crystal & system & theory & remark & result \\
\hline
clean copper (111) surface & reaction Hf(MeCp)2Me2 → Hf(MeCp)2Me* + Me* (Hf(MeCp)2Me2 = dimethylbis(methylcyclopentadienyl)hafnium) at a full inhibitor layer of aniline (bound by aniline → C6H6N* + ½ H2; 5.4 per nm²), A = 1.48 nm² per cell & rev-vdW-DF2//r²SCAN+rVV10 & not checked against measurements; a surface atom is drawn up, over an unknown barrier & energy change of reaction from isolated reactants to adsorbed products 1.92 eV \\
chlorine-functionalized SiO2(101) in the α-cristobalite phase with 4.9 Cl per nm² & (cyclopentadienyl)tris(dimethylamido)hafnium adsorbed, 10 Pa gas pressure, 1.63 nm² cell & transition-state theory on HSE06-D3(BJ)//r²SCAN+rVV10 & not checked against measurements & log10 of the equilibrium site occupancy (fraction of sites) by the intact molecule at 250 °C, neglecting reactions -8.4 \\
clean ruthenium (0001) surface & reaction [C3H5O]* + Ru(tmm)(CO)3 → [C3H5O]Ru(tmm)(CO)2* + CO (Ru(tmm)(CO)3 = tricarbonyl(trimethylenemethane)ruthenium) at a full inhibitor layer of acetone (bound by acetone → C3H5O* + ½ H2; 4.4 per nm²), less one molecule per cell,, A = 1.57 nm² per cell & optB88-vdW//r²SCAN+rVV10 & not checked against measurements; a lower path may exist; the top may be a constrained point on the way into the layer & apparent activation energy relative to the separated reactants -0.41 eV \\
adsorbate-free amorphous Al2O3 & reaction Ru(tmm)(CO)3 → RuC7H6O3* (in which its C bonds to the surface's O; Ru(tmm)(CO)3 = tricarbonyl(trimethylenemethane)ruthenium), A = 1.11 nm² per cell & ωB97M-V//r²SCAN+rVV10 & not checked against measurements; one patch of a glass that a learned potential made & energy change of reaction from isolated reactants to adsorbed products -1.21 eV \\
adsorbate-free (111) surface of CoSi2 whose outermost trilayer is Si-Co-Si & reaction HfCl4 → HfCl3* + Cl* at a full inhibitor layer of butanethiol (bound by BuSH → C4H9S* + H*; 3.6 per nm²), 10 Pa gas pressure, 1.10 nm² cell & transition-state theory on r²SCAN+rVV10 & not checked against measurements; an unconfirmed saddle; with estimated vibrations & log10 A (s⁻¹), reaction from the adsorbed state, 250 °C 12.6; log k (base 10, k in s⁻¹) for the surface reaction from the adsorbed state at 250 °C 6.2 \\
hydroxylated (0001) face of hexagonal La2O3 at an areal OH density of 10.0 nm⁻² & reaction HfCl4 → HfCl3* + Cl* at a full inhibitor layer of aniline (bound by aniline + OH* → C6H6N* + H2O; 3.3 per nm²), A = 1.20 nm² per cell & optB88-vdW//r²SCAN+rVV10 & not checked against measurements; a surface atom is drawn up, over an unknown barrier; other bonds change too; the slab has a lower form; the surface has many forms, and lower ones may exist & energy change of reaction from isolated reactants to adsorbed products -1.21 eV \\
distorted bare cubic TaN(100) surface & reaction Ru(EtCp)(NC4H4) → Ru(NC4H4)* + EtCp* (Ru(EtCp)(NC4H4) = (ethylcyclopentadienyl)(pyrrolyl)ruthenium), A = 1.54 nm² per cell & r²SCAN+rVV10 & not checked against measurements; a structure isn't fully relaxed; the ideal slab's distortion is peculiar to this cell & reaction energy from the separated reactants to the adsorbed products, with the surface annealed -2.77 eV \\
amorphous MoO3 with 4.1 OH per nm² (a model of molybdenum's native oxide) & reaction Ru(EtCp)(dmpd) → RuC14H20* (in which its Ru-C bond parts; Ru(EtCp)(dmpd) = (2,4-dimethylpentadienyl)(ethylcyclopentadienyl)ruthenium), 1.46 nm² cell, gas at 10 Pa & transition-state theory on optB88-vdW//r²SCAN+rVV10 & r2SCAN+rVV10 missed its lab check on sticking probabilities; a spin crossing wasn't calculated; an approximate top, which may be no true saddle; its electronic state is in doubt; one patch of a glass that a learned potential made; the path was followed in a higher electronic state; with estimated vibrations & log10 of the rate constant of the reverse reaction in s⁻¹ at 250 °C 5.5 \\
Cu2O(100) (5.6 bridging OH/nm², a model of copper's native oxide) after O-H* + MoO2Br2 → O-MoO2Br* + HBr, with its product in place & H2 adsorbed, A = 1.43 nm² per cell & optB88-vdW//r²SCAN+rVV10 & not checked against measurements & molecular adsorption energy (negative if bound) -0.12 eV \\
a-Ta2O5 with a surface OH coverage of 4.7 per nm² & MoCl5 adsorbed on a full inhibitor layer of trimethoxy(propyl)silane (bound by Si(nPr)(OMe)3 + H* → SiC5H13O2* + CH4O; 1.6 per nm²), less one molecule per cell,, 10 Pa gas pressure, 1.27 nm² cell & transition-state theory on rev-vdW-DF2//r²SCAN+rVV10 & not checked against measurements; one patch of a glass that a learned potential made; the slab has a lower form; with estimated vibrations & log10 of the equilibrium site occupancy (fraction of sites) by the intact molecule at 400 °C, neglecting reactions -4.5 \\
pristine (100) surface of TiN & reaction RuCpEt(CO)2 → Ru(C5H5)(CO)2* + Et* (RuCpEt(CO)2 = dicarbonyl(cyclopentadienyl)(ethyl)ruthenium) at a full inhibitor layer of acetylacetone (enol) (bound by Hacac → C5H7O2* + ½ H2; 3.4 per nm²), less one molecule per cell,, 10 Pa gas pressure, 1.78 nm² cell & transition-state theory on optB88-vdW//r²SCAN+rVV10 & not checked against measurements; its electronic state is in doubt; with estimated vibrations & Arrhenius activation energy for reaction from the adsorbed state (250 °C) 1.03 eV; log k (base 10, k in s⁻¹) for the surface reaction from the adsorbed state at 250 °C 3.8; log10 of the rate constant of the reverse reaction in s⁻¹ at 250 °C 0.6; log₁₀ of the forward reaction rate per surface site (s⁻¹) at 250 °C, back reaction ignored -5.2 \\
clean platinum (111) surface & reaction Ru(cymene)(chd) → Ru(chd)* + cymene* (Ru(cymene)(chd) = (1,3-cyclohexadiene)(p-cymene)ruthenium), A = 1.07 nm² per cell & rev-vdW-DF2//r²SCAN+rVV10 & r2SCAN+rVV10 missed its lab check on barriers; crowded by its periodic images; from a constrained structure, not a true saddle; its electronic state is in doubt; the adsorbed molecule has a nearly broken bond & barrier height measured from the adsorbed state 0.63 eV \\
a-HfO2 with a surface OH coverage of 6.7 per nm² & (cyclopentadienyl)tris(dimethylamido)hafnium adsorbed on a full inhibitor layer of 1,2,4-triazole (bound by triazole + OH* → C2H2N3* + H2O; 4.2 per nm²), less one molecule per cell,, A = 1.19 nm² per cell & transition-state theory on r²SCAN+rVV10 & not checked against measurements; one patch of a glass that a learned potential made; with estimated vibrations & activation energy for molecular desorption from the Arrhenius equation at 250 °C 0.89 eV; log10 of the desorption prefactor of the molecularly adsorbed species in s⁻¹ at 250 °C 19.1; log10 of the first-order rate constant for molecular desorption in s⁻¹ at 150 °C 8.5; log10 of the first-order rate constant for molecular desorption in s⁻¹ at 250 °C 10.5; log10 of the first-order rate constant for molecular desorption in s⁻¹ at 350 °C 11.9 \\
hydroxylated ZrO2(-111) in the monoclinic phase, with 4.5 bridging OH/nm² & reaction Zr(NMe2)4 → Zr(NMe2)3* + NMe2* (Zr(NMe2)4 = tetrakis(dimethylamido)zirconium) at a full inhibitor layer of butanethiol (bound by BuSH + OH* → C4H9S* + H2O; 3.0 per nm²), less one molecule per cell,, 10 Pa gas pressure, 1.33 nm² cell & transition-state theory on ωB97M-V//r²SCAN+rVV10 & not checked against measurements; a lower path may exist; from a constrained structure, not a true saddle; the rate leaves out the wait in a deeper state, so may be far too fast; the top may be a constrained point on the way into the layer; the top of the way in, as none of the reaction's own was located; with estimated vibrations & log k (base 10, k in s⁻¹) for the surface reaction from the adsorbed state at 250 °C 5.4 \\
Mo(110) with a (2×1) overlayer of 0.5 ML O in threefold hollow sites & MoO2Cl2 adsorbed on a full inhibitor layer of (dimethylamino)trimethylsilane (bound by SiMe3(NMe2) → SiC3H9* + C2H6N*; 1.1 per nm²), 10 Pa gas pressure, 1.82 nm² cell & transition-state theory on optB88-vdW//r²SCAN+rVV10 & not checked against measurements; the inhibitors move aside, over an unknown barrier; with estimated vibrations & log10 of the equilibrium site occupancy (fraction of sites) by the intact molecule at 400 °C, neglecting reactions 0.0 \\
clean C54-TiSi2(001) surface & reaction Hf(MeCp)2Me2 → C14H19Hf* + H* (by C-H scission; Hf(MeCp)2Me2 = dimethylbis(methylcyclopentadienyl)hafnium), A = 1.57 nm² per cell & rev-vdW-DF2//r²SCAN+rVV10 & r2SCAN+rVV10 missed its lab check on barriers; the slab has a lower form & apparent activation energy relative to the separated reactants -0.76 eV \\
clean tungsten (110) surface & tricarbonyl(cycloheptatriene)molybdenum adsorbed on a full inhibitor layer of butanethiol (bound by BuSH → C4H9S* + ½ H2; 6.1 per nm²), A = 1.48 nm² per cell & optB88-vdW//r²SCAN+rVV10 & not checked against measurements; its electronic state is in doubt & molecular adsorption energy (negative if bound) -0.57 eV \\
silicon (100) surface, 2×1 dimer reconstruction, with one chlorine atom on each dimer atom & reaction MoOCl4 → MoOCl4 (which only trades Cl with the surface, and is left with no bond to it), A = 1.18 nm² per cell & HSE06-D3(BJ)//r²SCAN+rVV10 & r2SCAN+rVV10 missed its lab check on barriers; the saddle covers only part of the step & barrier height measured from the adsorbed state 1.09 eV; apparent activation energy relative to the separated reactants 0.53 eV \\
amorphous Si3N4 with 4.3 × 10¹⁴ F/cm² and 4.3 × 10¹⁴ NH/cm² & reaction F* + Hf(NEtMe)4 → NEtMe* + HfF(NEtMe)3 (Hf(NEtMe)4 = tetrakis(ethylmethylamido)hafnium), 10 Pa gas pressure, 1.16 nm² cell & transition-state theory on r²SCAN+rVV10 & this method missed its lab check on sticking probabilities; crowded by its periodic images; its edge-sharing tetrahedra may be unusually reactive; one patch of a glass that a learned potential made; the slab has a lower form; with estimated vibrations & log10 A (s⁻¹), reaction from the adsorbed state, 250 °C 12.4; log k (base 10, k in s⁻¹) for the surface reaction from the adsorbed state at 250 °C 3.0 \\
Si0.5Ge0.5(100)-2×1 surface with one hydrogen atom bonded to each end of every dimer & reaction Ge-H* + MoOCl4 → Ge-Cl* + MoHOCl3, A = 1.22 nm² per cell & rev-vdW-DF2//r²SCAN+rVV10 & not checked against measurements; one random arrangement of the alloy & energy change of reaction from isolated reactants to adsorbed products -0.43 eV; overall energy change of reaction from isolated reactants to isolated products -0.08 eV; desorption energy of the gaseous by-product 0.35 eV \\
OH-terminated wz-CoO(0001), 5.7 bridge-bonded OH per nm², a model for cobalt's native oxide & reaction Ru(tmm)(CO)3 → Ru(tmm)(CO)2* + CO (Ru(tmm)(CO)3 = tricarbonyl(trimethylenemethane)ruthenium) at a full inhibitor layer of aniline (bound by aniline + OH* → C6H6N* + H2O; 3.6 per nm²), less one molecule per cell,, A = 1.40 nm² per cell & HSE06-D3(BJ)//r²SCAN+rVV10 & not checked against measurements; other bonds change too & energy change of reaction from isolated reactants to adsorbed products 0.94 eV; overall energy change of reaction from isolated reactants to isolated products 0.57 eV \\
disordered RuO2 layer on Ru(0001), with 3.8 OH per nm² (a model of ruthenium's native oxide) & reaction O-H* + Hf(NEtMe)4 → O-Hf(NEtMe)3* + HNEtMe (Hf(NEtMe)4 = tetrakis(ethylmethylamido)hafnium), 1.57 nm² cell, gas at 10 Pa & transition-state theory on optB88-vdW//r²SCAN+rVV10 & r2SCAN+rVV10 missed its lab check on sticking probabilities; a by-product's leaving isn't counted; a lower path may exist; a lower, reacted state exists; a structure isn't fully relaxed; assumes that the by-product leaves before the product settles; includes a change of the surface's moments; includes a rearrangement of the surface; its electronic state is in doubt; one patch of a glass that a learned potential made; the product can fall back, so it assumes a further step that takes 1 s; with estimated vibrations & common logarithm of the net per-site reaction rate in s⁻¹ at 150 °C, competition from other reactions ignored 4.1; common logarithm of the net per-site reaction rate in s⁻¹ at 250 °C, competition from other reactions ignored 4.1; common logarithm of the net per-site reaction rate in s⁻¹ at 350 °C, competition from other reactions ignored 4.0; common logarithm of the net per-site reaction rate in s⁻¹ at 450 °C, competition from other reactions ignored 4.0 \\
pristine W-terminated WC(0001) surface & reaction Ru(tmm)(CO)3 → Ru(tmm)(CO)2* + CO* (Ru(tmm)(CO)3 = tricarbonyl(trimethylenemethane)ruthenium) at a full inhibitor layer of aniline (bound by aniline → C6H6N* + ½ H2; 3.4 per nm²), less one molecule per cell,, A = 0.88 nm² per cell & r²SCAN+rVV10 & not checked against measurements; the layer has a lower form & energy change of reaction from isolated reactants to adsorbed products -2.00 eV \\
bare C54-TiSi2(001) vs. a-SiO2 (4.1 OH/nm²) & initial uptake of (2,4-dimethylpentadienyl)(ethylcyclopentadienyl)ruthenium with no inhibitor, precursor supplied at 10 Pa & transition-state theory on r²SCAN+rVV10 (no better than guessing on published processes) & this method missed its lab check on sticking probabilities; first steps on ideal surfaces, not a film's selectivity; one patch of a glass that a learned potential made; the limits are for a further step that takes 1 s or no time; the slab has a lower form; this approach missed its lab check on selectivity; uptake on SiO2 is rough; uptake on TiSi2(001) may be too high & lower bound on log10 of the TiSi2(001):SiO2 uptake-rate ratio at 150 °C 0.0; upper estimate of the log10 relative uptake rate, TiSi2 (001) versus SiO2, at 150 °C 7.8 \\
a-TiO2 with a surface OH coverage of 4.1 per nm² & reaction Ru(C6H6)(chd) → Ru(C6H6)* + chd (Ru(C6H6)(chd) = (benzene)(1,3-cyclohexadiene)ruthenium), 10 Pa gas pressure, 1.46 nm² cell & transition-state theory on rev-vdW-DF2//r²SCAN+rVV10 & this method missed its lab check on sticking probabilities; a higher saddle may lie on the way; a lower path may exist; an upper limit; its electronic state is in doubt; one patch of a glass that a learned potential made & log k (base 10, k in s⁻¹) for the surface reaction from the adsorbed state at 250 °C 1.9 \\